[HSE06+D3] HfS6Zr2 in R-3, no. 148, nanosheet, 1-layer slab: calculated smallest direct gap = 2.580 eV
[r2SCAN] scandium monotelluride in P6_3/mmc, no. 194, substitutional lead on the scandium site (PbSc), 1 in every 16 substituted: density of states within about 0.4 eV of the Fermi level = 0.644 states/eV per atom
[TASK] O4Rb4Rh in C2/m, no. 12 (remark: doubtful): mean electron mass = 7.33 m_e
[HSE06] AuPdSn2Sr(100) in P4/nmm, no. 129, t_film = 4.7 Å: calculated band gap = 0.00 eV
[rVV10] Se2TaTe2Zr in C2/m, no. 12: volume = 26.9 Å³/atom
[HSE06] TaCrP in P-62m: density of states within about 0.4 eV of the Fermi level = 0.359 states/eV per atom, largest spin moment on one atom = 0.012 μB
[HSE06] C2CuRb in P4_2/mmc, no. 131, neutral rubidium interstitial (Rb(i)), supercell size: 32 atoms, reference: pure elements (remark: doubtful: it includes the strain energy of another functional's geometry): defect formation energy = 0.97 eV
[HISS] Cu2GaPdSc4(10-10) in R-3m, no. 166, t_film = 4.0 Å: calculated band gap = 0.00 eV
[r²SCAN+D3(BJ)-ATM] C5Hf6O(010) in C2/m, no. 12, t_film = 4.9 Å: work function = 3.85 eV
[r2SCAN] MoTaW, thin (100)-oriented layer, thickness ≈ 13 Å, Ti substituted for the outermost Mo: density of states within about 0.2 eV of the Fermi level = 0.864 states/eV per atom
[r2SCAN] Cu8ScSn3 in P3m1, no. 156, neutral copper on the tin site (CuSn) (next to 12 Cu, 1 Sc and 3 Sn), periodic cell with 36 atoms: mean outward shift of the defect site's first shell of neighbours = -0.074 Å, largest shift of a host atom = 0.359 Å
[HSEsol] InS2Sc(11-20) in P6_3/mmc, no. 194, t_film = 9.2 Å (remark: doubtful: it includes the strain energy of another functional's geometry): surface energy = 0.69 J/m2
[r2SCAN] BaLi2Mg2Si2 in R-3m, no. 166: calculated band gap = 0.00 eV
[MACE-MPA-0 (machine-learned potential)] As3Ca4La2O2 in I4/mmm, no. 139, neutral hydrogen interstitial (H(i)), supercell size: 44 atoms, reference: pure elements: defect formation energy = -0.53 eV
[rVV10] C2CuF6O6S2 in P-1, no. 2, nanosheet, layer count 2: ionization energy = 6.87 eV
[HSE06] K2Ni3Se4 in Fddd, (010) surface, 10.4 Å film (remark: doubtful: it includes the strain energy of another functional's geometry): surface energy = 0.98 J/m2